Q: What does DFT-r2SCAN give for ZrPtGe [F-43m]?
A: The centroid of the Zr-projected phonon DOS is 197 cm^-1, the centroid of the Pt-projected phonon DOS is 121 cm^-1 and the centroid of the Ge-projected phonon DOS is 173 cm^-1.

Task: estimate the r²SCAN+rVV10 result for ZnGeF4 [C2/c].
Answer: centroid of the Zn-projected phonon DOS 181 cm^-1, centroid of the Ge-projected phonon DOS 165 cm^-1 and centroid of the F-projected phonon DOS 260 cm^-1

Q: What does r²SCAN+rVV10 give for BaAl2Te2Se2 [Cccm]?
A: The centroid of the Ba-projected phonon DOS is 74 cm^-1, the centroid of the Al-projected phonon DOS is 297 cm^-1, the centroid of the Te-projected phonon DOS is 103 cm^-1 and the centroid of the Se-projected phonon DOS is 130 cm^-1.

Q: What does r²SCAN+rVV10 give for vacancy-ordered double perovskite Rb2TeCl6?
A: The centroid of the Rb-projected phonon DOS is 55 cm^-1, the centroid of the Te-projected phonon DOS is 145 cm^-1 and the centroid of the Cl-projected phonon DOS is 138 cm^-1.

Task: estimate the r²SCAN+rVV10 result for CdSe [P63mc].
Answer: centroid of the Cd-projected phonon DOS 100 cm^-1 and centroid of the Se-projected phonon DOS 147 cm^-1

Task: estimate the DFT-r2SCAN result for ZnPtSbO6 [P-31c].
Answer: centroid of the Zn-projected phonon DOS 135 cm^-1, centroid of the Pt-projected phonon DOS 205 cm^-1, centroid of the Sb-projected phonon DOS 208 cm^-1 and centroid of the O-projected phonon DOS 466 cm^-1

Task: estimate the DFT-r2SCAN result for Li4Ba3As4 [Immm].
Answer: centroid of the Li-projected phonon DOS 279 cm^-1, centroid of the Ba-projected phonon DOS 85 cm^-1 and centroid of the As-projected phonon DOS 124 cm^-1

Task: estimate the DFT-r2SCAN result for Cd2OS [I-42d].
Answer: centroid of the Cd-projected phonon DOS 108 cm^-1, centroid of the O-projected phonon DOS 389 cm^-1 and centroid of the S-projected phonon DOS 246 cm^-1

Task: estimate the DFT-r2SCAN result for Li4TaN3 [Ibca].
Answer: centroid of the Li-projected phonon DOS 420 cm^-1, centroid of the Ta-projected phonon DOS 185 cm^-1 and centroid of the N-projected phonon DOS 509 cm^-1

Q: What does r²SCAN+U give for Co5SbO8 [C2/c]?
A: The centroid of the Co-projected phonon DOS is 215 cm^-1, the centroid of the Sb-projected phonon DOS is 237 cm^-1 and the centroid of the O-projected phonon DOS is 449 cm^-1.

Q: What does DFT-r2SCAN give for HfV2Ga4 [I4/mmm]?
A: The centroid of the Hf-projected phonon DOS is 109 cm^-1, the centroid of the V-projected phonon DOS is 239 cm^-1 and the centroid of the Ga-projected phonon DOS is 177 cm^-1.

Task: estimate the DFT-r2SCAN result for DyNiP [P63/mmc].
Answer: centroid of the Dy-projected phonon DOS 104 cm^-1, centroid of the Ni-projected phonon DOS 183 cm^-1 and centroid of the P-projected phonon DOS 293 cm^-1

Task: estimate the r²SCAN+rVV10 result for Sr2NI [R-3m].
Answer: centroid of the Sr-projected phonon DOS 125 cm^-1, centroid of the N-projected phonon DOS 300 cm^-1 and centroid of the I-projected phonon DOS 83 cm^-1

Q: What does r²SCAN+rVV10 give for beta-V2O5?
A: The centroid of the V-projected phonon DOS is 354 cm^-1 and the centroid of the O-projected phonon DOS is 454 cm^-1.

Q: What does DFT-r2SCAN give for BaSnSi2O6 [Cmcm]?
A: The centroid of the Ba-projected phonon DOS is 100 cm^-1, the centroid of the Sn-projected phonon DOS is 136 cm^-1, the centroid of the Si-projected phonon DOS is 595 cm^-1 and the centroid of the O-projected phonon DOS is 477 cm^-1.

Q: What does DFT-r2SCAN give for CuPtF6 [P-1]?
A: The centroid of the Cu-projected phonon DOS is 209 cm^-1, the centroid of the Pt-projected phonon DOS is 193 cm^-1 and the centroid of the F-projected phonon DOS is 332 cm^-1.

Q: What does DFT-r2SCAN give for TaO2 [I41/a]?
A: The centroid of the Ta-projected phonon DOS is 176 cm^-1 and the centroid of the O-projected phonon DOS is 450 cm^-1.

Q: What does DFT-r2SCAN give for NdBi2O4I [P4/mmm]?
A: The centroid of the Nd-projected phonon DOS is 138 cm^-1, the centroid of the Bi-projected phonon DOS is 107 cm^-1, the centroid of the O-projected phonon DOS is 370 cm^-1 and the centroid of the I-projected phonon DOS is 69 cm^-1.

Q: What does DFT-r2SCAN give for AgAsSeO6 [P312]?
A: The centroid of the Ag-projected phonon DOS is 79 cm^-1, the centroid of the As-projected phonon DOS is 307 cm^-1, the centroid of the Se-projected phonon DOS is 322 cm^-1 and the centroid of the O-projected phonon DOS is 493 cm^-1.

Q: What does DFT-r2SCAN give for LuInO3 [P63cm]?
A: The centroid of the Lu-projected phonon DOS is 129 cm^-1, the centroid of the In-projected phonon DOS is 184 cm^-1 and the centroid of the O-projected phonon DOS is 424 cm^-1.

Q: What does DFT-r2SCAN give for Mg5ZnO6 [C2/m]?
A: The centroid of the Mg-projected phonon DOS is 347 cm^-1, the centroid of the Zn-projected phonon DOS is 183 cm^-1 and the centroid of the O-projected phonon DOS is 438 cm^-1.

Task: estimate the r²SCAN+rVV10 result for BiCdSe2Br [Pnma].
Answer: centroid of the Bi-projected phonon DOS 75 cm^-1, centroid of the Cd-projected phonon DOS 90 cm^-1, centroid of the Se-projected phonon DOS 138 cm^-1 and centroid of the Br-projected phonon DOS 93 cm^-1

Q: What does DFT-r2SCAN give for Sr3Ga3Ge2NbO14 [P321]?
A: The centroid of the Sr-projected phonon DOS is 132 cm^-1, the centroid of the Ga-projected phonon DOS is 245 cm^-1, the centroid of the Ge-projected phonon DOS is 300 cm^-1, the centroid of the Nb-projected phonon DOS is 243 cm^-1 and the centroid of the O-projected phonon DOS is 450 cm^-1.

Q: What does DFT-r2SCAN give for GaO [Immm]?
A: The centroid of the Ga-projected phonon DOS is 209 cm^-1 and the centroid of the O-projected phonon DOS is 442 cm^-1.